| Formula | Method | Remark | Result |
|---|---|---|---|
| isolated Fe adatom on Cl-terminated Si(100)-(2×1) (one Cl per dimer atom) | DFT (PBEsol) | the same calculation in r2SCAN+rVV10 missed its lab check on barriers; the search for paths was incomplete; the adatom is metastable, as it's lower once it enters or rearranges the surface; it may sink or react before it hops; it lies within the top layers, so is no ordinary adatom | ΔE<sub>hop</sub>, easy direction 1.205 eV; second-lowest directional hopping barrier for surface diffusion 1.301 eV |
| Ir/ML-WS<sub>2</sub> (single adatom) at 3% biaxial tension | HSE06//r2SCAN+rVV10 | the same calculation in r2SCAN+rVV10 missed its lab check on barriers | ΔE<sub>hop</sub>, easy direction 1.052 eV |